Task: estimate the r2SCAN result for In2GaAlS6 (space group C2/c).
Answer: electron effective mass 0.47 m0